Calculated properties

Compound & Space group & Functional & Density of states within about 0.2 eV of the Fermi level [states/eV per atom] & Mean Fermi velocity [10⁵ m/s] & Shear modulus (Hill average) [GPa] & Young's modulus (Hill average) [GPa] & Elastic constant C11 [GPa] & Elastic constant C12 [GPa] \\
\hline
yttrium zinc arsenide (YZnAs) & No. 187 & PBEsol & 0.159 & 4.877 & 40.88 & 105.4 & 133.8 & 82.34 \\